First-principles data

Within rev-vdW-DF2, an adlayer of Me-amd on Al/Cu-terminated η2-CuAl(001) (axes b < c < a) (1.23 nm² cell, Me-amd: N,N'-dimethylacetamidinate) (remark: not checked against measurements; the surface itself rearranges; at best metastable in rev-vdW-DF2; may be far too high, as forms that rebuild the surface were set aside) is found to have a mean formation energy per adsorbate (4.9 per nm², against CH4(g), NH3(g) and H2(g)) of 3.80 eV.
Within r²SCAN+rVV10, interstitial B in ordered Mg0.75Cd0.25Te [P-43m] (atomically ordered alloy) (remark: the spin is unsure; a lower state may be missing) is found to have a unpaired electrons (charge +3) of 0.0, a unpaired electrons (charge +1) of 0.0, a unpaired electrons (charge 0) of 1, a unpaired electrons (charge -1) of 0.0 and a local moment on the B atom (charge 0, in its PAW sphere) of 0.26 μB.